DFT results

When the band of the Al-O stretch of OH bonded to two Al (3 modes per cell) at the reacting site after the step O-H* + HfBr4 → O-HfBr3* + HBr on hydroxylated α-Al2O3(0001) surface with 15.3 bridging OH groups per nm² (1.4 nm² cell) is calculated with rev-vdW-DF2 (remark: such values missed their lab check in r2SCAN+rVV10; the product may have lower forms; less sure, as it couples to atoms that were held), the intensity-weighted band centre (harmonic) is 686 cm-1.
When the band of the rock of CH3 bonded to C (mixed with the motion of the slab's own bonds; skeletal bend at Mo bonded to three N and Si; the 5th highest in wavenumber of 5 such; one mode per cell) at the reacting site after the step Si-H* + Mo(NtBu)2(NMe2)2 → Si-Mo(NtBu)2(NMe2)* + HNMe2 on 2×1-reconstructed (100) face of silicon with one hydrogen atom chemisorbed on every dimer atom (1.2 nm² cell) is calculated with rev-vdW-DF2 (remark: the product may have lower forms; less sure, as it couples to atoms that were held), the harmonic frequency is 354 cm-1.
When the band of the antisymmetric Mo-Cl stretch of Cl bonded to Cu and Mo (one mode per cell) at the reacting site after the step MoO2Cl2 → MoOCl2* + O* on clean Cu(111) (0.9 nm² cell) is calculated with r2SCAN+rVV10 (remark: such values missed their lab check in r2SCAN+rVV10; the product may have lower forms), the harmonic frequency is 366 cm-1.
We ran rev-vdW-DF2 on the band of the umbrella of CH3 bonded to Si (3 modes per cell) at the reacting site after the step O-H* + SiMe3(NMe2) → O-SiMe3* + HNMe2 on β-Si3N4(0001) with 6.0 OH/nm² and 6.0 NH/nm² (1.5 nm² cell) (remark: such values missed their lab check in r2SCAN+rVV10; the product may have lower forms) and found that its intensity-weighted band centre (harmonic) is 1249 cm-1.
We ran rev-vdW-DF2 on the band of the O-H stretch of weakly hydrogen-bonded OH bonded to Hf and Si (one mode per cell) at the reacting site after the step O-H* + HfCl4 → O-HfCl3* + HCl on 4H-SiC(0001):OH (1 OH per top Si) (1.0 nm² cell) (remark: an idealized termination; the product may have lower forms) and found that its harmonic frequency is 3446 cm-1.
When the band of the bend of OH bonded to Ga and In (mixed with the torsion of OH bonded to Si; bend of OH bonded to two Zn; the 3rd highest in wavenumber of 5 such; 2 modes per cell) at the reacting site after the step O-SiH2(NEt2)* + H2O → O-SiH2(OH)* + HNEt2 (earlier: SiH2(NEt2)2 binds at O-H and loses NEt2 as HNEt2) on OH-terminated amorphous InGaZnO4 (6.9 OH nm⁻²) (1.2 nm² cell) is calculated with rev-vdW-DF2 (remark: such values missed their lab check in r2SCAN+rVV10; one small patch, and a learned potential made the glass; the product may have lower forms), the intensity-weighted band centre (harmonic) is 857 cm-1.
When the band of the O-H stretch of OH bonded to Hf and Si (one mode per cell) at the reacting site before the step O-Hf(OMe)3* + H2O → O-Hf(OH)(OMe)2* + MeOH (earlier: Hf(OMe)4 monomer binds at O-H and loses OMe as MeOH) on SiO2(101) (α-cristobalite, 4.9 single silanols/nm²) (1.6 nm² cell) is calculated with rev-vdW-DF2 (remark: such values missed their lab check in r2SCAN+rVV10), the harmonic frequency is 3567 cm-1.
When a B substitutional neighboring a Mg substitutional in C in Fd-3m (charge 0, Cs but nearly C3v symmetry, local vibrational mode: the 2nd highest of 2) is calculated with PBEsol at r2SCAN's lattice, the harmonic vibrational frequency is 1358 cm-1.
When Mg on Ga's site next to Si on Ga's site in zinc-blende GaP in F-43m (charge 0, Cs symmetry, local vibrational mode: the 3rd highest of 4 found about its light atoms) is calculated with RPBE at r2SCAN's lattice, the harmonic vibrational frequency (64-site supercell, single k-point) is 453 cm-1.
When W-site Mo neighboring H at an interstitial site in 2H-Se2W (2H polytype, at the measured lattice, charge 0, C2v symmetry, local vibrational mode: the 3rd highest of 3) is calculated with RPBE, the harmonic vibrational frequency (72-site supercell, single k-point) is 807 cm-1.
When the band of the Si-H stretch of SiH bonded to four Mo (one mode per cell) at the reacting site after the step SiH3* → SiH2* + H* (earlier: SiH4 dissociates at its bond to H) on clean Mo(110) (1.1 nm² cell) is calculated with rev-vdW-DF2 (remark: such values missed their lab check in r2SCAN+rVV10; the product may have lower forms), the harmonic frequency is 2111 cm-1.
We ran DFT-PBEsol on the band of the wag of PH2 bonded to Si (one mode per cell) at the reacting site after the step PH3(g) → PH2* + H* (at the two atoms of one dimer (bare Si and bare Si)) on clean 2×1-reconstructed Si0.25Ge0.75(001) surface (2.5 nm² cell) (remark: the product may have lower forms) and found that its harmonic frequency is 604 cm-1.
We ran rev-vdW-DF2 on the band of the O-H stretch of hydrogen-bonded OH bonded to two Hf (the 2nd highest in wavenumber of 3 such; one mode per cell) at the reacting site after the step O-H* + TaCl5 → O-TaCl4* + HCl on hydroxylated monoclinic HfO2(-111), with 2.3 terminal OH and 2.3 bridging OH per nm² (1.3 nm² cell) (remark: such values missed their lab check in r2SCAN+rVV10; the product may have lower forms) and found that its harmonic frequency is 3133 cm-1.
When Te-site P in sphalerite TeZn (charge -1, Td symmetry, local vibrational mode: the 2nd highest of 2, mostly of atoms other than the defect's P) is calculated with HSE06 at r2SCAN's lattice (remark: may lie within the host's longitudinal optical band), the harmonic vibrational frequency (64-site supercell, single k-point) is 213 cm-1.
We ran HSE06 at r2SCAN's lattice on a P vacancy defect neighboring H at an interstitial site in zinc-blende InP in F-43m (charge +2, C3v symmetry, local vibrational mode: the 2nd highest of 2, a bend or wag of H across its bond to In, 2-fold degenerate) and found that its harmonic vibrational frequency (64-site supercell, single k-point) is 432 cm-1.
When interstitial N in zinc-blende GaAs in F-43m (charge 0, C2v symmetry, local vibrational mode: the 3rd highest of 3, mostly of atoms other than the defect's N) is calculated with RPBE at r2SCAN's lattice (remark: may lie within the host's longitudinal optical band), the harmonic vibrational frequency (64-site supercell, single k-point) is 286 cm-1.
We ran RPBE at r2SCAN's lattice on Mg-site B neighboring an O vacancy defect in rock-salt MgO (charge 0, Cs symmetry, local vibrational mode: the 2nd highest of 2, an asymmetric O-B-O stretch) (remark: its lab check passed, but had no case like this; may lie within the host's longitudinal optical band) and found that its harmonic vibrational frequency is 749 cm-1.
When As-site Te neighboring H at an interstitial site in cubic AlAs (charge 0, C3v symmetry, local vibrational mode: the highest of 2, mainly a stretch of Al-H) is calculated with DFT-r2SCAN, the harmonic vibrational frequency is 1555 cm-1, the harmonic vibrational frequency (64-site supercell, single k-point) is 1548 cm-1 and the wavenumber ν̃ in the harmonic approximation for ²H on the defect's H site is 1113 cm-1.
We ran r2SCAN+rVV10 on the band of the torsion of SH bonded to Ge (one mode per cell) at the reacting site after the step S-H* + Hf(NMe2)4 → S-Hf(NMe2)3* + HNMe2 on Ge(100)-(2×1):H,SH (one of each per dimer, SH at the same end of every dimer in a row) (1.3 nm² cell) (remark: the product may have lower forms) and found that its harmonic frequency is 358 cm-1 and its harmonic frequency of the deuterated isotopologue (D replacing H) is 263 cm-1.
When Te-site As neighboring Te-site P in sphalerite-type CdTe (charge +1, Cs symmetry, local vibrational mode: the 4th highest of 4, mostly of atoms other than the defect's P) is calculated with DFT-r2SCAN, the harmonic vibrational frequency is 189 cm-1.
We ran rev-vdW-DF2 on the band of the C-H stretch of CH3 bonded to N (mixed with the antisymmetric C-H stretch of CH3 bonded to N; the 2nd highest in wavenumber of 4 such; 2 modes per cell) at the reacting site after the step Hf(NMe2)4 → Hf(NMe2)3* + NMe2* on Ru(0001), with a quarter layer of O in hcp hollows (2×2) (1.0 nm² cell) (remark: such values missed their lab check in r2SCAN+rVV10; the product may have lower forms) and found that its intensity-weighted band centre (harmonic) is 2865 cm-1.
We ran DFT-r2SCAN on O-site N neighboring In-site W in bixbyite In2O3 (charge +2, C1 symmetry, local vibrational mode: the highest of 6, mainly a stretch of W-N) (remark: its lab check passed, but had no case like this) and found that its harmonic vibrational frequency is 921 cm-1 and its harmonic LVM frequency (defect nitrogen as ¹⁵N instead of ¹⁴N) is 895 cm-1.
When Si on La's site next to interstitial H in hexagonal La2O3 in P-3m1 (charge -2, C1 symmetry, local vibrational mode: the 3rd highest of 5) is calculated with DFT-r2SCAN (remark: the structure may be metastable in r2SCAN), the harmonic vibrational frequency is 814 cm-1.
When O-site F neighboring Ge-site Si in alpha-quartz GeO2 in P3121 (charge +1, C1 symmetry, local vibrational mode: the 2nd highest of 9) is calculated with DFT-r2SCAN (remark: its lab check passed, but had no case like this; may lie within the host's longitudinal optical band), the harmonic vibrational frequency is 1034 cm-1 and the ω_harm (defect ²⁸Si → ³⁰Si) is 1026 cm-1.